[PBE] Sc-Ga compound Sc5Ga3 (P6_3/mcm): a-axis length = 8.109 Å, lattice constant c = 5.948 Å [experiment: a = 8.067, c = 6.036 Å (Si3Mn5 type)]